DFT results

Hf3Fe (Pm-3n)
functional: r2SCAN
remark: not the ground state
formation energy: 0.2 eV per atom

CaZnBiSb (I4/mmm), +1% biaxial strain in the (100) plane, other dimensions held
functional: LDA
theoretical band gap Eg: 0.0 eV